Computed values

Q: What does r2SCAN give for As_Ga near the pseudomorphic In₀.₅Ga₀.₅As/InP(001) heterointerface (distance from interface 1 into In₀.₅Ga₀.₅As = 2.3 Å, 4 bonds to As) (remark: one site in one model; shallow levels aren't counted)?
A: The stable charge state q for EF anywhere in the In₀.₅Ga₀.₅As band gap is 1 e.

Task: estimate the HISS result for the As_Al defect near the Al₂O₃/In₀.₅Ga₀.₅As(001) interface with cation termination (1.5 Å into the amorphous Al2O3 from interface 1, the upper cation-terminated (001) face of In0.5Ga0.5As against Al2O3, at a site bonded to 4 O) (remark: one site in one model; shallow levels aren't counted).
Answer: stable charge state q for EF anywhere in the In₀.₅Ga₀.₅As band gap 0.00 e